First-principles data

Crystal & System & Method & Remark & log10 of the first-order rate constant in s⁻¹ for barrier crossing from the adsorbed state at 100 °C & log10 of the first-order rate constant in s⁻¹ for barrier crossing from the adsorbed state at 200 °C & log10 of the first-order rate constant in s⁻¹ for barrier crossing from the adsorbed state at 300 °C & log10 of the first-order rate constant in s⁻¹ for barrier crossing from the adsorbed state at 400 °C \\
\hline
α-cristobalite SiO2(101) with 4.9 single silanols per nm² & reaction O-GaEt2* + H2O2 → O-GaEt(OOH)* + C2H6 (co-reactant's ligand exchange; following O-H* + GaEt3 → O-GaEt2* + C2H6; the grafted Ga is bonded to one O and one OH of the surface), 1.63 nm² cell & transition-state theory on HSE06-D3(BJ)//r2SCAN+rVV10 with a ωB97M-V cluster correction & r2SCAN+rVV10 missed its lab check on barriers & -3.0 & 0.2 & 2.4 & 3.8 \\